First-principles data

Calculations on BP (F-43m) with Mg on 3.12% of the B sites (1.3×10²¹ cm⁻³) (periodic array of neutral dopants, at the undoped r2SCAN lattice, site symmetry -43m) with DFT (r2SCAN) (remark: not checked against measurements) yield a mean nearest-neighbour distance of magnesium of 2.268 Å, a shift of Mg away from its nominal lattice site of 0.00 Å and an average first-nearest-neighbor (1NN) distance at the host site prior to substitution of 1.964 Å.

Calculations on Mg-substituted InAlP2 (P-4m2, 12.5% of the In sublattice, dopant concentration 1.4×10²¹ cm⁻³) (ordered alloy host, periodically repeated neutral impurities of -42m point symmetry, r2SCAN lattice of the dopant-free host) with DFT (r2SCAN) (remark: not checked against measurements) yield a mean nearest-neighbour distance of magnesium of 2.511 Å, a shift of Mg away from its nominal lattice site of 0.00 Å and an average first-nearest-neighbor (1NN) distance at the host site prior to substitution of 2.538 Å.